Simulation summary

[HSE06 on r²SCAN geometries] a-In–Ga–Zn–O with cation ratio In:Ga:Zn = 4:1:1, In atom (bonded to 6 O; 2.66 Å from the defect) at interstitial H (charge +1; as a hydroxyl; nearest metals In at 2.7 Å, In at 2.7 Å, In at 2.8 Å, In at 3.0 Å and In at 3.1 Å) (remark: such values missed their lab check, which had only other elements; a learned potential made the glass; the structure isn't a minimum in HSE06; includes a lasting rearrangement of the glass): C_Q(¹¹⁵In) = 152 MHz
[r2SCAN meta-GGA] amorphous InGaZnO4 (a-InGaZnO4), In atom (bonded to 6 O; 3.77 Å from the defect) at an O vacancy (charge +2; the missing O was bonded to 2 In and 1 Ga; nearest metals Ga at 2.4 Å, In at 2.5 Å, In at 2.5 Å, Ga at 3.0 Å and Zn at 3.1 Å) (remark: such values missed their lab check, which had only other elements; a learned potential made the glass): C_Q(¹¹⁵In) = -199 MHz, asymmetry parameter of the nuclear quadrupole interaction = 0.89